Computed values

compound, symmetry, system, theory, remark, formation energy [eV]
strontium nickel germanide Sr3Ni4Ge4, "I-43m, no. 217", "neutral germanium-on-nickel antisite defect, 33 atoms per supercell, pure elements as reference", BEEF-vdW, doubtful: it includes the strain energy of another functional's geometry, 1.13
Sr-Zn-Bi compound Sr8ZnBi5, "I-4, no. 82", "neutral zinc-on-bismuth antisite defect (site 1 of 2), 28 atoms per supercell, pure elements as reference", hybrid DFT (HSE06), doubtful: it includes the strain energy of another functional's geometry, 2.93